First-principles data

4H-silicon carbide, complex of a scandium dopant on a silicon site and the carbon vacancy (Sc_Si–V_C), 4H polytype, charge -2, spin 1/2, on the hexagonal site of C and the quasi-cubic site of Si, about Cs symmetry, nucleus: C with 4 Si at 1.85 to 1.90 Å, 3.58 Å from the atom with the most spin, mean of 2 alike by r2SCAN on HSE06 geometries → net spin on the atom (in its Voronoi cell) 0.016 electrons
hafnium oxide (HfO2) in Pca2_1, No. 29, complex of a titanium dopant on a hafnium site and a hydrogen interstitial defect (Ti_Hf–H_i), charge -3, spin 1, about C1 symmetry, nucleus: Hf with 7 O at 2.06 to 2.23 Å, 3.37 Å from the atom with the most spin by PBEsol on HSE06 geometries (remark: the electron may be partly the host's own) → net spin on the atom (in its Voronoi cell) 0.021 electrons
HfZrO4 in Pc, Ta on Hf's site, polar orthorhombic phase, Hf and Zr in alternate (001) planes, charge -1, spin 1, about C1 symmetry, nucleus: Hf with 7 O at 2.05 to 2.27 Å, 3.53 Å from the atom with the most spin by HSE06 → net spin on the atom (in its Voronoi cell) 0.006 electrons, net d spin on the atom (in its PAW sphere) 0.005 electrons
diamond cubic silicon, complex of a substitutional germanium atom and a substitutional sulfur atom (Ge_Si–S_Si), charge +1, spin 1/2, about C3v symmetry, nucleus: Ge with 3 Si at 2.36 Å, part of the defect and with the most spin by PBEsol on HSE06 geometries → net spin on the atom (in its Voronoi cell) 0.226 electrons